{"formula": "cubic NaAg2AlF6", "sg": "Fm-3m, No. 225", "case": "at 4.5 GPa", "xc": "PBEsol+D3(BJ)", "calculated direct band gap [eV]": 2.432}